{"formula": "WTi4Ge3", "sg": "No. 140", "xc": "r2SCAN", "nearest-neighbour spacing d(Ge–Ge) [Å]": 2.56, "nearest-neighbour spacing d(W–W) [Å]": 2.56, "minimum Ti–Ge interatomic distance [Å]": 2.63, "minimum W–Ge interatomic distance [Å]": 2.63}
{"formula": "dichromium phosphide", "sg": "No. 62", "xc": "r2SCAN", "minimum Cr–P interatomic distance [Å]": 2.29}
{"formula": "Mg5MnAu6", "sg": "Immm", "xc": "r2SCAN", "minimum Mn–Au interatomic distance [Å]": 2.79, "minimum Mg–Au interatomic distance [Å]": 2.81}
{"formula": "C6H8Br2Cl4N4Pd", "sg": "No. 15", "xc": "r2SCAN+rVV10", "minimum N–H interatomic distance [Å]": 1.03, "minimum C–H interatomic distance [Å]": 1.07, "nearest-neighbour spacing d(C–C) [Å]": 1.36, "minimum C–Br interatomic distance [Å]": 1.85, "minimum H–Cl interatomic distance [Å]": 2.16, "minimum Pd–Cl interatomic distance [Å]": 2.31}
{"formula": "Pt2Pd2IrFe2", "sg": "No. 12", "xc": "r2SCAN", "minimum Fe–Pd interatomic distance [Å]": 2.65, "minimum Fe–Ir interatomic distance [Å]": 2.68, "minimum Fe–Pt interatomic distance [Å]": 2.68}
{"formula": "RhNiTi2", "sg": "No. 123", "xc": "r2SCAN", "minimum Ti–Ni interatomic distance [Å]": 2.59, "minimum Ti–Rh interatomic distance [Å]": 2.68}
{"formula": "Ba7GeN6", "sg": "No. 60", "xc": "r2SCAN", "minimum Ge–N interatomic distance [Å]": 1.92, "minimum Ba–N interatomic distance [Å]": 2.60}
{"formula": "NiAg2F8", "sg": "No. 14", "xc": "r2SCAN+U", "minimum Ag–F interatomic distance [Å]": 1.91, "minimum Ni–F interatomic distance [Å]": 1.96}
{"formula": "Rb2CsAsCl6", "sg": "No. 14", "xc": "r2SCAN+rVV10", "minimum As–Cl interatomic distance [Å]": 2.50, "minimum Rb–Cl interatomic distance [Å]": 3.20, "minimum Cs–Cl interatomic distance [Å]": 3.32}
{"formula": "Ba2AgZn6Ga", "sg": "C2/m", "xc": "r2SCAN", "nearest-neighbour spacing d(Zn–Zn) [Å]": 2.57, "minimum Zn–Ga interatomic distance [Å]": 2.58, "minimum Ag–Zn interatomic distance [Å]": 2.66, "minimum Ba–Zn interatomic distance [Å]": 3.39}
{"formula": "ThRbBS4", "sg": "No. 11", "xc": "r2SCAN", "minimum B–S interatomic distance [Å]": 1.92, "minimum Th–S interatomic distance [Å]": 2.74, "minimum Rb–S interatomic distance [Å]": 3.39}
{"formula": "Ba8Rh3O", "sg": "R-3m", "xc": "r2SCAN+rVV10", "minimum Ba–O interatomic distance [Å]": 2.81, "minimum Ba–Rh interatomic distance [Å]": 2.99}